DFT results

Compound, Symmetry, Theory, Formation energy [eV/atom]
Ta4C2PS, "P-6m2, #187", DFT (r2SCAN), -0.85